First-principles data

Task: estimate the DFT (r2SCAN) result for an O atom (bonded to 1 In, 1 Ga and 2 Zn; 2.91 Å from the defect) at an O vacancy holding one H (charge +1; as H on metal; the missing O was bonded to 1 Ga and 2 Zn; nearest metals Ga at 1.8 Å, Zn at 2.1 Å, Zn at 2.8 Å, In at 3.1 Å and Ga at 3.7 Å) in low-density amorphous structure of InGaZnO<sub>4</sub> at 4.75 grams per cubic centimetre (remark: such values missed their lab check; a learned potential made the glass).
Answer: nuclear quadrupole coupling constant C_Q of ¹⁷O 1.56 MHz and η<sub>Q</sub> 0.20

Q: What does LAK on r2SCAN geometries give for an O atom (bonded to 2 In and 1 Ga; 3.50 Å from the defect) at an O vacancy (charge +2; the missing O was bonded to 2 In and 1 Zn; nearest metals In at 2.2 Å, Zn at 2.4 Å, In at 2.4 Å, In at 3.1 Å and Zn at 3.2 Å) in amorphous In-Ga-Zn oxide (In:Ga:Zn = 2:1:1) (remark: such values missed their lab check; a learned potential made the glass)?
A: The nuclear quadrupole coupling constant C_Q of ¹⁷O is 5.25 MHz.

Q: What does LAK on r2SCAN geometries give for an O atom (bonded to 4 In at 2.10 to 2.37 Å) in amorphous In-Ga-Zn oxide (In:Ga:Zn = 10:1:1) (defect-free, quenched sample 1) (remark: such values missed their lab check; a learned potential made the glass)?
A: The nuclear quadrupole coupling constant C_Q of ¹⁷O is 1.25 MHz.

Q: What does HSE06 on r2SCAN geometries give for an O atom (bonded to 1 Ga and 3 Zn; to 1 Ga and 2 Zn without the defect; 3.97 Å from the defect) at an O vacancy (charge 0; the missing O was bonded to 1 In and 3 Zn; nearest metals In at 1.7 Å, Zn at 2.0 Å, Zn at 2.3 Å, Zn at 2.5 Å and Zn at 3.4 Å) in amorphous In-Ga-Zn oxide (In:Ga:Zn = 3:1:2) (remark: such values missed their lab check; a learned potential made the glass; it may ionize in a larger cell)?
A: The nuclear quadrupole coupling constant C_Q of ¹⁷O is 5.23 MHz.

Q: What does LAK on r2SCAN geometries give for an O atom (bonded to 3 In and 1 Ga; 3.02 Å from the defect) at an O vacancy (charge 0; the missing O was bonded to 3 In and 1 Ga; nearest metals In at 1.9 Å, In at 2.2 Å, In at 2.5 Å, Ga at 3.1 Å and Ga at 3.5 Å) in indium gallium oxide (amorphous, 3 In per 1 Ga) (remark: such values missed their lab check; a learned potential made the glass; it may ionize in a larger cell; includes a lasting rearrangement of the glass)?
A: The nuclear quadrupole coupling constant C_Q of ¹⁷O is -2.76 MHz.

Q: What does LAK on r2SCAN geometries give for an O atom (bonded to 3 In; 1.69 Å from the defect) at interstitial H (charge +1; as a hydroxyl; nearest metals In at 2.6 Å, In at 2.6 Å, In at 2.8 Å, In at 2.9 Å and In at 3.1 Å) in amorphous 3:1:1 indium-gallium-zinc oxide (remark: such values missed their lab check; a learned potential made the glass)?
A: The nuclear quadrupole coupling constant C_Q of ¹⁷O is 3.83 MHz.

Q: What does HSE06 on r2SCAN geometries give for an O atom (bonded to 2 In and 1 Ga at 1.82 to 2.22 Å) in amorphous 1:3:2 indium-gallium-zinc oxide (quenched sample no. 7, free of defects) (remark: such values missed their lab check; a learned potential made the glass)?
A: The nuclear quadrupole coupling constant C_Q of ¹⁷O is 5.05 MHz.

Q: What does DFT (r2SCAN) give for an O atom (bonded to 1 Ga and 3 Zn; 3.35 Å from the defect) at an O vacancy (charge 0; the missing O was bonded to 1 In and 3 Zn; nearest metals Zn at 1.5 Å, Zn at 1.6 Å, In at 2.0 Å, Zn at 3.1 Å and Ga at 3.6 Å) in amorphous 2:1:2 indium-gallium-zinc oxide (remark: such values missed their lab check; a learned potential made the glass)?
A: The nuclear quadrupole coupling constant C_Q of ¹⁷O is -3.28 MHz and the η<sub>Q</sub> is 0.44.